Computed values

* lanthanum iridium hydride LaIrH6 (space group R-3m), +2.4% biaxial strain in the (11-20) plane: DFT (r2SCAN) energy relative to the unstrained structure 4.997 meV per atom, average in-plane stress (tensile positive) 3.437 GPa
* ordered Na0.5Li1.5BF5 (space group C2/m), -0.5% biaxial strain in the (001) plane: DFT (r2SCAN) energy relative to the unstrained structure 0.147 meV per atom, average in-plane stress (tensile positive) -0.452 GPa
* In2PbGeTe2 (space group Cm), +3% biaxial strain in the (001) plane, other dimensions held: DFT (LDA) energy relative to the unstrained structure 15.16 meV per atom, average in-plane stress (tensile positive) 2.258 GPa
* tetragonal BaTiO3 (space group P4mm), -0.8% biaxial strain in the (110) plane: SOGGA energy relative to the unstrained structure 1.688 meV per atom, average in-plane stress (tensile positive) -2.418 GPa
* LuCuO2 (space group P63/mmc), -0.5% biaxial strain in the (10-10) plane: SevenNet-l3i5 (machine-learned potential) energy relative to the unstrained structure 0.595 meV per atom, average in-plane stress (tensile positive) -1.322 GPa
* HfSnO4 (space group C2/c), -0.75% biaxial strain in the (100) plane: DFT (r2SCAN) energy relative to the unstrained structure 1.736 meV per atom, average in-plane stress (tensile positive) -3.321 GPa
* ordered In0.4Ga0.6P0.4As0.6 (space group Imm2), -2% biaxial strain in the (001) plane: PET-MAD-S 1.6 (machine-learned potential) energy relative to the unstrained structure 5.780 meV per atom, average in-plane stress (tensile positive) -2.013 GPa
* chalcopyrite-type CuPN2, +2.25% uniaxial strain along [110]: PET-OMat-S (machine-learned potential) energy relative to the unstrained structure 3.257 meV per atom, uniaxial tensile stress (negative in compression) 4.681 GPa
* ordered CuZn0.5Cd0.5VO4 (space group C2/m), +3% biaxial strain in the (001) plane: PET-OMat-S (machine-learned potential) energy relative to the unstrained structure 10.68 meV per atom, average in-plane stress (tensile positive) 4.515 GPa
* Ga3Al2N4P (space group Cm), +1% biaxial strain in the (010) plane: DFT (r2SCAN) energy relative to the unstrained structure 2.835 meV per atom, average in-plane stress (tensile positive) 3.626 GPa
* ThCr2Si2-type LaNi2As2, +0.75% biaxial strain in the (001) plane: PET-MAD-S 1.6 (machine-learned potential) energy relative to the unstrained structure 0.803 meV per atom, average in-plane stress (tensile positive) 0.989 GPa
* beta-Ga2Se3 (space group Cc), +4.5% biaxial strain in the (010) plane, other dimensions held: PBEsol+D3 energy relative to the unstrained structure 27.53 meV per atom, average in-plane stress (tensile positive) 3.640 GPa